First-principles data

Crystal, Symmetry, System, Functional, Remark, Surface formation energy [J/m²]
NbNiAl2, "P4/mmm, tetragonal", "(110) surface plane, t_film = 10.1 Å", HSE06, doubtful: it includes the strain energy of another functional's geometry, 1.94
Sc3P2, "Pnma, orthorhombic", "(010) surface plane, t_film = 7.5 Å", MS-B86bl, doubtful: it includes the strain energy of another functional's geometry, 1.54
CaPtGa2, "Cmcm, orthorhombic", "(010) surface plane, t_film = 5.0 Å", HSE06, doubtful: it includes the strain energy of another functional's geometry, 0.96
cesium hexafluoroiodate(V), "R-3, rhombohedral", "(11-20) surface plane, t_film = 8.1 Å", HISS, doubtful: it includes the strain energy of another functional's geometry, -0.11
Cr3Rh4, "I4/mmm, tetragonal", "(100) surface plane, t_film = 5.3 Å", r2SCAN, "doubtful: the cells may differ in a second way, such as a distortion that only some of them made, so their differences needn't come from the stated change", 2.58
Mg4Pt2InAl, "P-6m2, hexagonal", "(11-20) surface plane, t_film = 9.0 Å", HSE06, doubtful: it includes the strain energy of another functional's geometry, 1.07
rhodium, "Fm-3m, cubic", "(001) surface plane, t_film = 13.2 Å", r2SCAN, -, 2.60
MgCN2, R-3m, "(10-10) surface, 4.7 Å film", r2SCAN, -, 1.58